Computed values

* Al$_2$InNAs$_2$ (#44), under biaxial strain of -2.25% in the (100) plane, other dimensions fixed: r2SCAN meta-GGA elastic strain energy 14.60 meV per atom, ⟨σ$_∥$⟩ (tension positive) -5.522 GPa
* SiGe (#38), [100], [001] shear strain component = +3%: DFT (PBEsol) elastic strain energy 4.057 meV per atom, σ$_{shear}$ 2.035 GPa
* palladium platinum tin sulfide PdPtSn$_2$S$_8$ (#2), ε$_{biax}$ = +1.2% in the (100) plane: PET-MAD-S 1.6+D3(BJ) (machine-learned potential) elastic strain energy 3.397 meV per atom, ⟨σ$_∥$⟩ (tension positive) 2.147 GPa
* rutile GeO2 (P42/mnm), +2% biaxial strain in the (110) plane, other dimensions held: rigid-ion Morse (force field) elastic strain energy 15.95 meV per atom, ⟨σ$_∥$⟩ (tension positive) 12.94 GPa
* AlGa$_5$P$_2$As$_4$ (#146), uniaxially strained by +2.4% along [1-100]: GAM elastic strain energy 4.310 meV per atom, uniaxial stress σ (positive in tension) 2.568 GPa
* wurtzite CdTe (#186), [11-20], [1-100] shear strain component = +1.5%: mBEEF elastic strain energy 0.193 meV per atom, σ$_{shear}$ 0.226 GPa
* zirconium selenide ZrSe$_5$ (#63), uniaxially strained by -2.4% along [001]: optB86b-vdW elastic strain energy 3.715 meV per atom, uniaxial stress σ (positive in tension) -1.878 GPa
* Zn$_2$Ba$_2$AsSbF$_2$ (#99), -1.5% axial strain along [100] at fixed cross-section: DFT-LDA elastic strain energy 1.523 meV per atom, uniaxial stress σ (positive in tension) -1.707 GPa
* 10H-SiC (P3m1), +0.5% biaxial strain in the (10-10) plane: MEAM (force field) elastic strain energy 0.782 meV per atom, ⟨σ$_∥$⟩ (tension positive) 2.394 GPa
* wurtzite ZnSe (P63mc), +5.4% shear strain between [11-20] and [1-100]: TPSS elastic strain energy 5.364 meV per atom, σ$_{shear}$ 1.363 GPa
* barium niobium oxide Ba$_2$Nb$_2$O$_7$ (#12), uniaxially strained by +3% along [010]: r²SCAN+D3(BJ) elastic strain energy 0.866 meV per atom, uniaxial stress σ (positive in tension) 0.486 GPa
* Ga$_3$P$_2$As (#156), ε$_{biax}$ = -1.5% in the (0001) plane: WC elastic strain energy 5.671 meV per atom, ⟨σ$_∥$⟩ (tension positive) -2.883 GPa